Computed values

When the He–Mg pair (neutral atoms, isolated) (lowest electronic state found, relative to the separated-atom limit) is calculated with scalar-relativistic ωB97M-V (remark: not checked against measurements), the pair potential V(r) at r = 2 Å is 0.705 eV, the pair potential V(r) at r = 2.2 Å is 0.461 eV, the pair potential V(r) at r = 2.4 Å is 0.296 eV, the pair potential V(r) at r = 2.6 Å is 0.185 eV, the pair potential V(r) at r = 2.8 Å is 0.113 eV and the pair potential V(r) at r = 3 Å is 0.067 eV. We ran HSE06 on wurtzite GaN alloyed with Sc at 41.7% of the cation sites (zero pressure, one Ga28Sc20N48 SQS) and found that its lattice constant a is 3.336 Å and its c-axis lattice constant is 5.200 Å. When the neutral complex [Si(C3H2O4)(C3H3O4)(OH)(H2O)2] in water (octahedral, singlet, ligand bound by 3 carboxyl O, protonated at carboxyl O; ligand, in any protonation state: malonate) is calculated with B3LYP-D4/C-PCM with no outer waters, the smallest bond length r(Si–O) to a ligand carboxyl group is 1.750 Å, the length of the longest silicon–carboxyl oxygen bond is 1.779 Å, the silicon–hydroxide bond length is 1.681 Å, the shortest Si–O(water) distance is 1.864 Å and the maximum Si–O(water) bond length is 1.932 Å. When chlorine at the Σ3 (112)[1-10] symmetric tilt grain boundary in fcc iridium (solute swapped for an Ir atom 3.7 Å from the plane of the boundary, one per 0.72 nm² of boundary area) is calculated with r2SCAN (remark: this method missed its lab check), the impurity segregation energy with respect to the substitutional position in bulk Ir (negative = attractive) is -0.29 eV. When O vacancy in amorphous In–Ga–Zn–O with a cation ratio In:Ga:Zn of 10:1:1 (simulation cell of 177 atoms, sample ID 7) is calculated with HSE06 + transition-state theory with r2SCAN prefactors (remark: a learned potential made the glass; not checked against measurements; the highest saddle's energy is only estimated; corrected for the glass's own relaxation), the Ea of defect diffusion in charge state +2, 100–400 °C is 1.11 eV and the log10 of the diffusion pre-exponential factor D0 in cm²/s, charge state +2, 100 to 400 °C is -2.5. We ran r2SCAN+rVV10 on Ni_4 cluster on the clean AlN(10-10) surface (unreacted on the surface) (remark: this method missed its lab check; the flat form isn't level) and found that its energy of the heaped or upright form less the flat-lying form is 0.07 eV. We ran PBEsol on the band of the bend of SiH bonded to Ge and two Si (2 modes per cell) at the reacting site before the step H* + H* → H2(g) (at the two atoms of one dimer (Si-H and Ge-H)) on otherwise unpassivated Si(001)-2×1 surface (supercell cross-section 2.4 nm²) (remark: not checked against measurements; rough, from few k-points) and found that its infrared band strength per cell, summed over the two in-plane axes is 980 km/mol. We ran DD-PBE0 on HSE06 geometries on a vacancy of La in hexagonal La2O3 (P-3m1) (charge -2, spin 1/2, about Cs symmetry, nucleus: O with 4 La at 2.36 to 2.53 Å, 2.98 Å from the atom with the most spin) (remark: this charge is never the stable one; the state is in doubt) and found that its isotropic hyperfine interaction with the oxygen-17 nucleus is -3.61 MHz, its ¹⁷O axial hyperfine parameter b with A∥ = a + 2b is -5.00 MHz, its ¹⁷O nuclear quadrupole coupling e²Qq/h is -1.13 MHz and its Voronoi spin population of the atom is 0.028 electrons.